PBEsol run on tetragonal CaAs2O4 (I4/mmm) (remark: doubtful) finished: mean electronic relative permittivity = 8.704, long-wavelength refractive index (mean over directions) = 2.950